At the r2SCAN level, Bi at the Mg position (site 2 of 3) in Mg3Cd3SSe5 (Cm) (1 in 9) shows a net spin moment of the cell of 1 μB and a largest spin moment on one atom of 0.366 μB.
According to PBEsol, a neutral Ag vacancy defect (site 1 of 2) in MgAg2MnO4 (P2/m) (32-atom cell) has a net spin moment of the cell of 11 μB and a largest spin moment on one atom of 2.728 μB.
At the PBEsol level, a neutral Sc-on-Sr antisite in BaSr2Sc2O6 (I4/mmm) (33-atom cell) (remark: doubtful: the moment doesn't fit the electron count, so bands are partly filled on this k-mesh) shows a net spin moment of the cell of 0.625 μB and a largest spin moment on one atom of 0.021 μB.
At the r2SCAN level, a neutral Zn vacancy defect (site 4 of 5) in MgZn5S3Te3 (P3m1) (36-atom cell) (remark: doubtful) shows a net spin moment of the cell of 0.443 μB and a largest spin moment on one atom of 0.059 μB.
According to r2SCAN, Se at the O position in Sr4NiO6 (R-3c) (8.33% Se) (remark: doubtful: the moment doesn't fit the electron count, so bands are partly filled on this k-mesh) has a net spin moment of the cell of 0.667 μB and a largest spin moment on one atom of 0.406 μB.
According to LDA, a neutral K self-interstitial in rock-salt potassium hydride (32-atom cell) (remark: doubtful) has a net spin moment of the cell of 0.000 μB and a largest spin moment on one atom of 0.000 μB.
At the vdW-DF-cx level, a neutral N vacancy defect in K2NiPbN6O12 (Fm-3) (44-atom cell) shows a net spin moment of the cell of 5 μB and a largest spin moment on one atom of 1.356 μB.
According to rev-vdW-DF2, Au substituting for Hg in HgO (P3221) (1 in 12) has a net spin moment of the cell of 0.991 μB and a largest spin moment on one atom of 0.362 μB.
At the r²SCAN+rVV10 level, Sb substituting for Si (site 1 of 2) in two-layer pseudowollastonite (CaSiO3) (C2/c) (1 in 6) shows a net spin moment of the cell of 1 μB and a largest spin moment on one atom of 0.265 μB.
According to PBE0, a neutral Sc vacancy defect (site 1 of 2) in Sc4InN5 (R-3m) (30-atom cell) (remark: doubtful) has a net spin moment of the cell of 0.500 μB and a largest spin moment on one atom of 0.105 μB.
At the LDA level, Al at the Mo position (site 4 of 4) in Mo4Se3Te5 (Pm) (25% Al) (remark: doubtful) shows a net spin moment of the cell of 0.255 μB and a largest spin moment on one atom of 0.126 μB.
At the LDA level, Ba at the K position in CsKCdPb (Ama2) (25% Ba) (remark: doubtful) shows a net spin moment of the cell of 0.000 μB and a largest spin moment on one atom of 0.000 μB.
According to PBE0-1/3, Ge at the As position (site 4 of 6) in InAl4BAs6 (P3m1) (1 in 24) (remark: doubtful) has a net spin moment of the cell of 0.000 μB and a largest spin moment on one atom of 0.000 μB.
According to r²SCAN+rVV10, Fe at the Co position in HCoOCl (P63mc) (12.5% Fe) has a net spin moment of the cell of 25 μB and a largest spin moment on one atom of 3.620 μB.
According to PBEsol, H at the O position in rock-salt barium oxide (1 in 16) (remark: doubtful: the moment doesn't fit the electron count, so bands are partly filled on this k-mesh) has a net spin moment of the cell of 0.778 μB and a largest spin moment on one atom of 0.016 μB.
At the r²SCAN+D3(BJ) level, Cl at the Se position (site 5 of 6) in Ga7AlTe2Se6 (P3m1) (1 in 18) (remark: doubtful) shows a net spin moment of the cell of 0.255 μB and a largest spin moment on one atom of 0.022 μB.
At the r2SCAN level, Hg at the B position in magnesium boron nitride (P4/mmm) (1 in 8) (remark: doubtful) shows a net spin moment of the cell of 1 μB and a largest spin moment on one atom of 0.123 μB.
According to HSE06, W substituting for V in D022 VPd3 (I4/mmm) (1 in 8) (remark: doubtful) has a net spin moment of the cell of 14.21 μB.
According to mBEEF, Bi at the Sn position in Li2SnI4 (P-1) (1 in 5) has a net spin moment of the cell of 1 μB and a largest spin moment on one atom of 0.451 μB.
According to TASK, Cd at the Al position in LuAP (Imma) (1 in 8) has a net spin moment of the cell of 0.999 μB and a largest spin moment on one atom of 0.142 μB.
According to PBEsol, vanadium at the Ti position in pyrochlore gadolinium titanate (1 in 8) has a net spin moment of the cell of 57 μB and a largest spin moment on one atom of 6.829 μB.
At the revTPSS level, Sn at the Bi position in Sr2LuBiO6 (R-3) (1 in 4) shows a net spin moment of the cell of 0.956 μB and a largest spin moment on one atom of 0.087 μB.
According to HLE17, Cr at the Ta position in tantalum pentoxide (Cmmm) (1 in 8) has a net spin moment of the cell of 1 μB and a largest spin moment on one atom of 1.597 μB.
According to PBEsol, a neutral Zr vacancy defect (site 1 of 2) in HfZr3O8 (C222) (36-atom cell) has a net spin moment of the cell of 4 μB and a largest spin moment on one atom of 0.656 μB.
According to PBEsol, Co at the Fe position in Zr5FeSb3 (P63/mcm) (1 in 4) (remark: doubtful) has a net spin moment of the cell of 2.211 μB.
At the optB88-vdW level, a neutral In vacancy defect in InGaAl2N4 (Amm2) (32-atom cell) shows a net spin moment of the cell of 3.001 μB and a largest spin moment on one atom of 0.483 μB.
According to r2SCAN, a neutral Cu-on-La antisite defect in SrLaCuTe3 (P-1) (36-atom cell) (remark: doubtful: the moment doesn't fit the electron count, so bands are partly filled on this k-mesh) has a net spin moment of the cell of 1.001 μB and a largest spin moment on one atom of 0.207 μB.
According to rVV10, a neutral H vacancy defect (site 2 of 3) in CoCNO2H5Cl2 (C2/c) (48-atom cell) (remark: doubtful: the cell isn't fully relaxed) has a net spin moment of the cell of 12.94 μB and a largest spin moment on one atom of 2.576 μB.
According to r²SCAN+D3(BJ), a neutral Al self-interstitial in In3Al5P8 (R3m) (48-atom cell) (remark: doubtful) has a net spin moment of the cell of 0.086 μB and a largest spin moment on one atom of 0.003 μB.
According to r²SCAN+D3(BJ), Te at the I position in BeZnI4 (C2) (1 in 24) has a net spin moment of the cell of 1 μB and a largest spin moment on one atom of 0.386 μB.
According to optPBE-vdW, In3TiGa5Sb9 (P1) (close pair) (remark: doubtful: the moment doesn't fit the electron count, so bands are partly filled on this k-mesh) has a net spin moment of the cell of 1.75 μB and a largest spin moment on one atom of 0.741 μB.
According to BEEF-vdW, Mn at the Hg position in stannite-type Cu2HgSiTe4 (1 in 4) has a net spin moment of the cell of 4.998 μB and a largest spin moment on one atom of 4.203 μB.